Calculated properties

[hybrid DFT (HSE06)] Cs2KNaAu2As2 (Pm, monoclinic): average nearest-neighbor distance around K (CN = 15) = 4.033 Å, average nearest-neighbor distance around Cs (CN = 15) = 3.928 Å